{"compound": "gas-phase dissociative electron attachment e⁻ + GeCl3(hfac) → GeCl3⁻ + hfac", "system": "hfac: hexafluoroacetylacetonato", "method": "PBE0-D3(BJ)//ωB97X-D3(BJ)", "remark": "not checked against measurements", "thermodynamic threshold energy at 0 K [eV]": -0.94}
{"compound": "nickel", "system": "vacancy-mediated Ge diffusion on the Ni sublattice, path: the lowest for long-range travel", "method": "PBEsol", "remark": "the same calculation in RPBE missed its lab check", "ΔP_min, lowest principal value of the transition-state elastic dipole tensor less the orientational average of the ground-state one (P > 0 for expansion) [eV]": -0.8, "ΔP2 (ΔP1 ≤ ΔP2 ≤ ΔP3), principal values of the saddle-point elastic dipole minus the orientation-averaged ground-state dipole, positive = expansive [eV]": 0.4, "highest principal value of the activation elastic dipole tensor (saddle point minus orientation-averaged ground state, positive for expansion) [eV]": 8.0}
{"compound": "HCOOH(ad) → COOH(ad) + H(ad) on EtCp/Mo(110) (EtCp precoverage 2.3 × 10¹⁴ cm⁻²)", "system": "surface cell area 1.75 nm²", "method": "optB88-vdW//rev-vdW-DF2", "remark": "not checked against measurements", "energy of reaction with all species adsorbed separately [eV]": -0.25}
{"compound": "bare Rh(111)", "system": "band of the bend of CH bonded to two C and Rh (mixed with the bend of CH bonded to two C and Ru; the 6th highest in wavenumber of 6 such; 4 modes per cell) at the reacting site after the step RuCp2 → Ru(C5H5)* + C5H5*, 1.0 nm² cell", "method": "rev-vdW-DF2", "remark": "such values missed their lab check in r2SCAN+rVV10; the product may have lower forms", "harmonic band position averaged over modes with intensities as weights [1/cm]": 766}